Within RPBE, silicon carbide in P6₃mc, No. 186 (4H polytype, (11-20) biaxial tension, equal in-plane strains, zero stress normal to the plane) is found to have an average in-plane true stress at 0.8% biaxial strain of 4.08 GPa, an average in-plane true stress at 2% biaxial strain of 9.83 GPa, an average in-plane true stress at 4% biaxial strain of 18.4 GPa, an average in-plane true stress at 6% biaxial strain of 25.5 GPa, an average in-plane true stress at 8% biaxial strain of 31.2 GPa and an average in-plane true stress at 10% biaxial strain of 35.5 GPa. Within RPBE, Ge in Fd-3m (in biaxial tension in (110), equal strains in the plane, free along its normal) is found to have an average in-plane true stress at 12% biaxial strain of 8.77 GPa, an average in-plane true stress at 14% biaxial strain of 9.08 GPa, an average in-plane true stress at 16% biaxial strain of 9.12 GPa and an average in-plane true stress at 17% biaxial strain of 8.98 GPa. indium phosphide in F-43m, No. 216 (stretched equally in all directions within (110), thickness unconstrained) was studied in RPBE, where its average in-plane true stress at 12% biaxial strain equals 8.50 GPa, its average in-plane true stress at 14% biaxial strain equals 8.88 GPa, its average in-plane true stress at 16% biaxial strain equals 9.00 GPa, its average in-plane true stress at 18% biaxial strain equals 8.89 GPa and its average in-plane true stress at 20% biaxial strain equals 8.54 GPa. silicon nitride in P6₃/m, No. 176 (isostructural with β-Si₃N₄, under isotropic in-plane tensile strain parallel to (11-20), unconstrained in the perpendicular direction) was studied in RPBE, where its average in-plane true stress at 0.8% biaxial strain equals 3.59 GPa, its average in-plane true stress at 2% biaxial strain equals 8.66 GPa, its average in-plane true stress at 4% biaxial strain equals 16.3 GPa, its average in-plane true stress at 6% biaxial strain equals 23.0 GPa, its average in-plane true stress at 8% biaxial strain equals 28.7 GPa and its average in-plane true stress at 10% biaxial strain equals 33.6 GPa. Within r2SCAN, cobalt disilicide in Fm-3m, No. 225 (CaF2 prototype, biaxial strain ε_xx = ε_yy > 0 with σ_zz = 0, z normal to (110)) (remark: past the first instability in r2SCAN) is found to have an average in-plane true stress at 14% biaxial strain of 22.8 GPa, an average in-plane true stress at 14.5% biaxial strain of 22.0 GPa, an average in-plane true stress at 15% biaxial strain of 21.5 GPa and an average in-plane true stress at 16% biaxial strain of 20.2 GPa. alumina in R-3c, No. 167 (corundum-type, isotropic in-plane tensile strain in (0001), zero stress normal to the plane) was studied in RPBE (remark: past the first instability in r2SCAN), where its average in-plane true stress at 16% biaxial strain equals 45.3 GPa, its average in-plane true stress at 17% biaxial strain equals 45.5 GPa, its average in-plane true stress at 18% biaxial strain equals 45.4 GPa, its average in-plane true stress at 19% biaxial strain equals 44.7 GPa and its average in-plane true stress at 20% biaxial strain equals 43.6 GPa. Within PBEsol, Si in Fd-3m (in biaxial tension in (110), equal strains in the plane, free along its normal) is found to have an average in-plane true stress at 0.8% biaxial strain of 1.62 GPa, an average in-plane true stress at 2% biaxial strain of 3.95 GPa, an average in-plane true stress at 4% biaxial strain of 7.49 GPa, an average in-plane true stress at 6% biaxial strain of 10.5 GPa, an average in-plane true stress at 8% biaxial strain of 13.0 GPa and an average in-plane true stress at 10% biaxial strain of 15.0 GPa. carbon in Fd-3m, No. 227 (stretched equally in all directions within (100), thickness unconstrained) was studied in r2SCAN, where its average in-plane true stress at 12% biaxial strain equals 91.8 GPa, its average in-plane true stress at 14% biaxial strain equals 99.2 GPa, its average in-plane true stress at 16% biaxial strain equals 105.0 GPa, its average in-plane true stress at 18% biaxial strain equals 109.3 GPa, its average in-plane true stress at 20% biaxial strain equals 112.3 GPa and its average in-plane true stress at 22% biaxial strain equals 114.2 GPa. Within r2SCAN, nickel monosilicide in Pnma, No. 62 (MnP prototype, b < a < c setting, isotropic in-plane tensile strain in (100), perpendicular direction free to relax) (remark: not well converged with the k-mesh, so an early peak may not be real) is found to have an average in-plane true stress at 7% biaxial strain of 12.8 GPa, an average in-plane true stress at 7.2% biaxial strain of 12.6 GPa, an average in-plane true stress at 7.5% biaxial strain of 11.2 GPa and an average in-plane true stress at 8% biaxial strain of 10.7 GPa. Within PBEsol, titanium nitride in Fm-3m, No. 225 (stretched equally in all directions within (100), thickness unconstrained) (remark: past the first instability in r2SCAN) is found to have an average in-plane true stress at 18% biaxial strain of 41.5 GPa and an average in-plane true stress at 20% biaxial strain of 40.6 GPa. aluminum nitride in P6₃mc, No. 186 (hexagonal wurtzite, stretched by the same strain along both axes in (11-20), thickness unconstrained) was studied in RPBE, where its average in-plane true stress at 0.8% biaxial strain equals 3.07 GPa, its average in-plane true stress at 2% biaxial strain equals 7.58 GPa, its average in-plane true stress at 4% biaxial strain equals 14.7 GPa, its average in-plane true stress at 6% biaxial strain equals 20.9 GPa, its average in-plane true stress at 8% biaxial strain equals 26.3 GPa and its average in-plane true stress at 10% biaxial strain equals 30.5 GPa. Within r2SCAN, ruthenium aluminide in Pm-3m, No. 221 (stretched equally in all directions within (111), thickness unconstrained) (remark: run without spin, though a magnetic state lies lower at the highest stress; past the first instability in r2SCAN) is found to have an average in-plane true stress at 10% biaxial strain of 30.4 GPa, an average in-plane true stress at 12% biaxial strain of 33.3 GPa, an average in-plane true stress at 14% biaxial strain of 35.3 GPa, an average in-plane true stress at 16% biaxial strain of 36.5 GPa, an average in-plane true stress at 18% biaxial strain of 37.1 GPa and an average in-plane true stress at 20% biaxial strain of 37.2 GPa. Ir in Fm-3m (in biaxial tension in (110), equal strains in the plane, free along its normal) was studied in PBEsol (remark: past the first instability in r2SCAN), where its average in-plane true stress at 8% biaxial strain equals 43.9 GPa, its average in-plane true stress at 10% biaxial strain equals 48.7 GPa, its average in-plane true stress at 12% biaxial strain equals 51.7 GPa, its average in-plane true stress at 14% biaxial strain equals 52.7 GPa, its average in-plane true stress at 16% biaxial strain equals 52.3 GPa and its average in-plane true stress at 18% biaxial strain equals 50.7 GPa. Ga2O3 in C2/m (β-gallia-type structure, axes b < c < a, β = 104°, in biaxial tension in (010), equal strains in the plane, free along its normal) was studied in PBEsol (remark: past the first instability in r2SCAN), where its average in-plane true stress at 8% biaxial strain equals 20.9 GPa, its average in-plane true stress at 9% biaxial strain equals 22.0 GPa, its average in-plane true stress at 9.5% biaxial strain equals 22.0 GPa, its average in-plane true stress at 10% biaxial strain equals 22.0 GPa and its average in-plane true stress at 12% biaxial strain equals 21.5 GPa.